Computed values

Q: What does PBEsol give for orthorhombic magnesium germanium nitride (Pna2₁) (element: Mg)?
A: The site-averaged isotropic chemical shielding of ²⁵Mg is 475.2 ppm and the spread of ²⁵Mg's shielding between its sites is 0 ppm.